We ran GGA-PBEsol on InAlSc2N4 (#25) (-1.6% (001) biaxial strain) and found that its maximum first-shell bond length around nitrogen is 2.335 Å and its relative change in the (001) interplanar spacing is 0.930 %.